Calculated properties

cubic silicon carbide (space group F-43m), C interstitial at the C-terminated core of the Lomer dislocation (pure edge), Burgers vector 1/2⟨110⟩, line along ⟨110⟩, glide plane (001), core structure: 5/7 ring, one defect per 12.3 Å of line | r²SCAN (remark: this method missed its lab check in Si; may be much too strong, as the cell's other dislocations add to the shear; the crystal between the cell's cores is strongly sheared) | binding energy to the dislocation (positive if they attract, Fermi level 0.34 eV above the valence band): 2.68 eV | binding energy to the dislocation (positive if they attract, Fermi level 1.66 eV above the valence band): 3.27 eV